- monoclinic Bi2AuSe2 (P21/m): r2SCAN+rVV10 reflectance (450 nm) 54 %, reflectance (550 nm) 51 %, reflectance (633 nm) 52 %, reflectance (650 nm) 52 %